{"formula": "CaMg5Sb4", "sg": "P-3m1, #164", "xc": "DFT-PBEsol", "remark": "doubtful", "mean electronic relative permittivity": 12.33, "long-wavelength refractive index (mean over directions)": 3.512}
{"formula": "BaSrYAsO6", "sg": "F-43m", "xc": "r²SCAN+D3(BJ)-ATM", "mean electronic relative permittivity": 3.975, "long-wavelength refractive index (mean over directions)": 1.994, "birefringence (extraordinary less ordinary index)": 0.000}
{"formula": "LaPSeSr", "sg": "R3m, #160", "case": "ε_biax = +1.6% in the (0001) plane, all other strains zero", "xc": "DFT-PBEsol", "remark": "doubtful", "mean electronic relative permittivity": 8.712, "long-wavelength refractive index (mean over directions)": 2.952}
{"formula": "CuNbO3", "sg": "C2/m, #12", "case": "(001)-plane biaxial strain: +2.4%", "xc": "DFT-PBEsol", "remark": "doubtful", "mean electronic relative permittivity": 6.401, "long-wavelength refractive index (mean over directions)": 2.530}
{"formula": "Al4GaN5", "sg": "Immm, #71", "xc": "HLE16", "mean electronic relative permittivity": 5.265, "long-wavelength refractive index (mean over directions)": 2.295}
{"formula": "AlPSeTe3", "sg": "P1, #1", "xc": "DFT-r2SCAN", "remark": "doubtful", "mean electronic relative permittivity": 8.399, "long-wavelength refractive index (mean over directions)": 2.898}
{"formula": "CdI6Sr2", "sg": "P-31m, #162", "xc": "DFT (LDA)", "mean electronic relative permittivity": 4.317, "long-wavelength refractive index (mean over directions)": 2.078, "birefringence (extraordinary less ordinary index)": -0.090}
{"formula": "BaIn2O4", "sg": "P21/m", "xc": "DFT-r2SCAN", "mean electronic relative permittivity": 3.923, "long-wavelength refractive index (mean over directions)": 1.981}
{"formula": "Hf2S6Zr", "sg": "Cm, #8", "xc": "DFT-PBEsol", "remark": "doubtful", "mean electronic relative permittivity": 11.05, "long-wavelength refractive index (mean over directions)": 3.324}
{"formula": "CaMgSe3Sr", "sg": "C2/c, #15", "xc": "DFT-PBEsol", "mean electronic relative permittivity": 6.062, "long-wavelength refractive index (mean over directions)": 2.462}
{"formula": "Sr4Li3AgAs4", "sg": "Imm2", "xc": "DFT-r2SCAN", "mean electronic relative permittivity": 8.335, "long-wavelength refractive index (mean over directions)": 2.887}
{"formula": "Mg2SSe3TeZn3", "sg": "Cm, #8", "xc": "DFT-PBEsol", "remark": "doubtful", "mean electronic relative permittivity": 6.399, "long-wavelength refractive index (mean over directions)": 2.530}